DFT results

- SnYCsCl6 (11-20) (#149), 3.6 Å film: r2SCAN ionization potential 6.62 eV
- InGaSe2 (Pmm2), sheet, 2 layers: HISS ionization potential 6.36 eV
- Sn2Ti2ZrSe10, freestanding sheet: PBEsol ionization potential 5.46 eV
- ordered AgCl0.5Br0.5 (100) (#42), 16.8 Å film: r2SCAN ionization potential 6.43 eV
- CsClF6 (11-20) (#166), 5.7 Å film: PBEsol ionization potential 7.88 eV
- HgPb2S2I2 (010) (#12), 11.1 Å film: TM ionization potential 5.80 eV
- Al2Ga3InN6 (10-10) (#157), 14.5 Å film: HSE06 ionization potential 6.65 eV
- AuCs3Ge4 (100) (#59), 10.7 Å film: LDA ionization potential 2.73 eV